First-principles data

monoclinic O2Zr, chlorine-calcium pair (Cl_O–Ca_Zr), q = -2, S = 1/2, 3-fold coordinated O site with a mean Zr–O distance of 2.09 Å, approximate C1 symmetry; hybrid DFT (HSE06); total calcium spin population 0.00 electrons; total chlorine spin population 0.01 electrons; total oxygen spin population 0.28 electrons; total zirconium spin population 0.71 electrons
penetration of atomic fluorine into the aluminum-terminated (100) surface of NiAl, initial state: most stable surface site, final state: most stable subsurface site down to 2.15 Å, moving atom: the most weakly adsorbed of 7 F per cell (10.6 nm⁻²), others remain adsorbed; r2SCAN+rVV10 + harmonic transition-state theory on rescaled rev-vdW-DF2 geometries and vibrations (remark: not checked against measurements; metastable, as a structure with a displaced host atom lies lower; a lower minimum on the outer side makes the barrier from there higher; rough, as the saddle is mainly a motion of other atoms; the saddle leads to a state with a displaced host atom); common logarithm of the first-order rate constant (s⁻¹) at 200 °C -10.9; common logarithm of the first-order rate constant (s⁻¹) at 300 °C -6.9; common logarithm of the first-order rate constant (s⁻¹) at 400 °C -4.1
amorphous Ta2O5 bearing 4.7 OH groups per square nanometer, C atom (in C4H10AlO; bonded to 3 H and Al) of the adsorbed product of the step O-H* + AlMe2(OiPr) → O-AlMe(OiPr)* + CH4, at a coverage of 0.79/nm²; HSE06 ΔSCF on r2SCAN+rVV10 geometries (remark: its lab check passed, but had no case like this; one small patch, and a learned potential made the glass; the surface is metastable, as it has a lower form; the product may have lower forms); C 1s core-level binding energy (CLBE, from the surface's pre-adsorption vacuum level, aligned to one measured peak) 287.98 eV
amorphous In-Ga-Zn-O (In:Ga:Zn = 2:1:1), In atom (bonded to 6 O; 3.36 Å from the defect) at an O vacancy holding one H (charge -1; as H on metal; the missing O was bonded to 2 In and 1 Ga; nearest metals In at 2.0 Å, In at 2.1 Å, Ga at 2.1 Å, Zn at 2.7 Å and Zn at 3.2 Å); DFT (r2SCAN) (remark: not checked against measurements; a learned potential made the glass; it may ionize in a larger cell; metals trap two of the electrons, and in HSE06 such forms are almost never as stable as charge +1; without the cell's charged background, about 0.2 eV higher per unit of positive charge; with the core hole its sign may differ); initial-state contribution to the In 1s binding energy shift from the average over In atoms in the defect-free film 0.28 eV; initial-state In 1s core-level shift (CLS) from the same atom's binding energy in the pristine structure 0.09 eV